| Formula | Symmetry | Case | Theory | Remark | Result |
|---|---|---|---|---|---|
| Sc2HfN3 | No. 164 | neutral interstitial C, 24-atom cell | SCAN | - | density of states within about 0.4 eV of the Fermi energy 0.178 states/eV per atom |
| Pt2S3Se | Cm | sheet, 1 layer | r2SCAN-L | doubtful: it includes the strain energy of another functional's geometry | E_f -0.39 eV atom⁻¹ |
| In3PAs2 | No. 6 | Te-for-P substitution (site 1 of 2), 1 in 4 | DFT (PBEsol) | doubtful | energy of substitution 0.36 eV |
| Sc2PBi | No. 166 | (11-20)-oriented surface, 5.7 Å film | r2SCAN+SOC | - | work function Φ 4.08 eV |